When Pt4GeSi3 in Pm, #6 (+0.5% uniaxial strain along [010]) is calculated with PBE, the longest Pt–X distance (X = first-shell neighbor) is 3.036 angstrom and the average transverse strain is -0.188 %.